SnNbS₃Se (P3m1), As_S (site 6 of 6), 1 in 18 | vdW-DF-cx (remark: doubtful: it includes the strain energy of another functional's geometry) | substitution energy 1.5 eV
Ca2Pt3PdSi4 (C222) | DFT-r2SCAN | density of states within about 0.4 eV of the Fermi level 0.393 states/eV per atom
ilmenite-type magnesium metagermanate, P_O, 1 in 24 | DFT-r2SCAN | net spin moment of the cell 1 μB | largest spin moment on one atom 0.419 μB
ordered Hg₀.₆Zn₀.₄Te (C2), (100) surface plane, 5.0 Å film | optB88-vdW | electron affinity 3.4 eV